Calculated properties

| crystal | space group | system | functional | WF [eV] | experiment |
|---|---|---|---|---|---|
| Ni$_{2}$Co (0001) | No. 164 | 12.0 Å thick film | DFT-LDA | 4.99 | - |
| CuO | P42/mmc | (101) surface, 7.7 Å film | PW91 | 5.51 | CuO (C2/c): work function 5.34 eV (photoelectric threshold of semiconductor, surface possibly not fully clean) |
| HfWO4 | Cmmm | (010) surface, 3.5 Å film | r2SCAN meta-GGA | 4.70 | - |
| Cu$_{3}$InO$_{2}$ (0001) | No. 166 | 16.2 Å thick film | DFT (PBEsol) | 4.61 | - |
| CoPdNi | P3m1 | (11-20) surface, 3.9 Å film | DFT (PBEsol) | 4.70 | - |
| CoIrSi$_{2}$ (010) | No. 26 | 6.2 Å thick film | DFT (PBE) | 4.76 | - |
| NbTa$_{2}$C$_{3}$ (10-10) | No. 164 | 8.2 Å thick film | DFT (PBEsol) | 4.28 | - |
| NiPtW (010) | No. 44 | 3.8 Å thick film | DFT (PBEsol) | 5.34 | - |